Computed values

[r2SCAN] Ge6 La2 Rh1 [P3̄m1]: interband ε2 (0.5 eV) = 38, interband ε2 (0.75 eV) = 39, interband ε2 (1 eV) = 49, interband ε2 (1.25 eV) = 44, interband ε2 (1.5 eV) = 34, interband ε2 (2 eV) = 27